Calculated properties

Mn2FePt3 [Pmmm, no. 47] | DFT-PBE (remark: not the ground state; doubtful: it includes the strain energy of another functional's geometry) | enthalpy of formation: -0.23 eV atom⁻¹
Ge3Si3N8 [C2, no. 5] | DFT-PBE | computed lowest direct band-gap energy E_dir: 2.842 eV
HoFeGa [Pnma, no. 62] | DFT-PBE | volume: 18.4 Å3/atom
PbZrO3 (lead zirconate) [Amm2, no. 38], (100) biaxial strain, ε = +3% | HSE06@PBE | computed lowest direct band-gap energy E_dir: 4.030 eV